TASK run on Ga on As's site near the interface of HfO2 on GaAs(110), 5.2 Å into the GaAs from interface 1, the upper (110) face of GaAs against HfO2, at a site bonded to 4 Ga (remark: one site in one model; the same calculation in HSE06 missed its lab check) finished: disproportionation energy U_eff for 2 D^q → D^(q+1) + D^(q−1), q = 0 = 0.47 eV, disproportionation energy U_eff for 2 D^q → D^(q+1) + D^(q−1), q = -1 = 0.19 eV
TASK run on interstitial H near the a-Al2O3/a-Si3N4 interface, amorphous Si3N4 layer, 4.0 Å away from interface 2, bonded to 1 nitrogen atom(s) when the charge is +1 and 1 when it is -1 (remark: one site in one model; the H stays a proton, with its electrons on the stack's own atoms; the same calculation in HSE06 missed its lab check) finished: disproportionation energy U_eff for 2 D^q → D^(q+1) + D^(q−1), q = 0 = -5.29 eV
TASK run on an O vacancy near the interface of SiO2 on relaxed Si0.25Ge0.75(001), 4.0 Å into the amorphous SiO2 from interface 1, at a site bonded to 2 Si (remark: one site in one model; not converged with the cell's size; the same calculation in HSE06 missed its lab check) finished: disproportionation energy U_eff for 2 D^q → D^(q+1) + D^(q−1), q = +1 = -2.10 eV
hybrid DFT (HSE06) run on C interstitial near the interface of SiO2 on both c-plane faces of 4H-SiC (model no. 3), a-SiO2/4H-SiC(000-1) C-face, interface 2, 5.0 Å into the a-SiO2, q = +2: 1 O + 1 Si neighbours, q = -2: 1 O + 2 Si neighbours (remark: one site in one model; includes a wider rearrangement of the stack; the defect moves or rebonds away from this site; this method missed its lab check) finished: disproportionation energy U_eff for 2 D^q → D^(q+1) + D^(q−1), q = -1 = 0.94 eV
hybrid DFT (HSE06) run on Ge vacancy near the SiO2/Si0.5Ge0.5(001) interface (Si0.5Ge0.5 strained to Si), distance into Si0.5Ge0.5 from interface 1: 2.1 Å, first coordination shell of 2 Ge and 2 Si (remark: one site in one model; the defect moves or rebonds away from this site; includes a wider rearrangement of the stack; the carrier is trapped on other atoms nearby; its rebonding leaves an atom further out short of a bond; this method missed its lab check) finished: disproportionation energy U_eff for 2 D^q → D^(q+1) + D^(q−1), q = -1 = 0.22 eV
DFT (r2SCAN) run on Cu-on-In substitutional defect near the amorphous HfO2/amorphous In3GaZn2O8 heterointerface, 0.6 Å from interface 2 in a-In3GaZn2O8, coordinated by 6 O (remark: one site in one model; includes a wider rearrangement of the stack; involves a charge at which the stack's own anions bond to each other; not converged with the cell's size) finished: disproportionation energy U_eff for 2 D^q → D^(q+1) + D^(q−1), q = 0 = 1.44 eV
DFT (r2SCAN) run on Hf_Si near the HfO2/Si(001) interface, 0.4 Å deep in amorphous HfO2, measured from interface 2, the lower (001) face of Si, at a site with 2 O and 2 Si nearest neighbours (remark: one site in one model; includes a wider rearrangement of the stack; not converged with the cell's size; the same calculation in HSE06 missed its lab check) finished: disproportionation energy U_eff for 2 D^q → D^(q+1) + D^(q−1), q = +1 = 0.40 eV
HISS run on O interstitial near the m-ZrO2(001)/a-SiO2 interface, 3.6 Å into the monoclinic ZrO2 from interface 1, bonded to 1 O + 3 Zr at charge +2, bonded to 3 Zr at charge -2 (remark: one site in one model; the defect moves or rebonds away from this site; its depth differs with its charge; the same calculation in HSE06 missed its lab check) finished: disproportionation energy U_eff for 2 D^q → D^(q+1) + D^(q−1), q = +1 = -1.10 eV, disproportionation energy U_eff for 2 D^q → D^(q+1) + D^(q−1), q = 0 = 1.91 eV
TASK run on vacant O site near the boundary between Al2O3 and Al0.25Ga0.75N(0001), interface 1 between Al0.25Ga0.75N (Ga face, (0001)) and amorphous Al2O3, 3.1 Å into the Al2O3, 3 Al nearest neighbours (remark: one site in one model; not converged with the cell's size; a lower structure may be missing; the same calculation in HSE06 missed its lab check) finished: disproportionation energy U_eff for 2 D^q → D^(q+1) + D^(q−1), q = +1 = -0.95 eV
DFT (r2SCAN) run on oxygen interstitial (O_i) in amorphous Ga-Zn oxide with Ga:Zn = 5:1, at a site where it relaxes in charge state 0 to a peroxide ion, with O–Ga bonds of 1.94 and 2.03 Å on one O and 1.91 and 2.08 Å on the other (remark: a learned potential made the glass; not checked against measurements, and a related check on crystals missed; a single hole may be bound too weakly; one site in one model; a lower form of another sort isn't counted) finished: defect correlation energy U_eff = -0.66 eV
hybrid DFT (HSE06) run on oxygen interstitial (O_i) in amorphous In-Ga oxide with In:Ga = 3:1, at a site where it rests at charge 0 as a peroxide ion, with O bonded to In at 2.16 Å, In at 2.25 Å, In at 2.45 Å, and O bonded to Ga at 2.01 Å, In at 2.10 Å (remark: a learned potential made the glass; not checked against measurements, and a related check on crystals missed; a single hole may be bound too weakly; one site in one model; a lower form of another sort isn't counted) finished: defect correlation energy U_eff = -1.64 eV
HISS run on interstitial H near the a-La2O3/a-HfO2 interface, 0.7 Å inside a-La2O3 from interface 1, coordinated by 1 O (q = +1) or by 1 Hf and 2 La (q = -1) (remark: one site in one model; not converged with the cell's size; its depth differs with its charge; the same calculation in HSE06 missed its lab check) finished: disproportionation energy U_eff for 2 D^q → D^(q+1) + D^(q−1), q = 0 = -3.77 eV